DFT results

Within WC, stannite-type AZTS (+1% biaxial strain parallel to (001)) is found to have a volume per atom of 22.9 Å^3/atom.
Within PET-OMAD-S (machine-learned potential), WAlS<sub>4</sub> (P2<sub>1</sub>/c) is found to have a volume per atom of 17.7 Å^3/atom.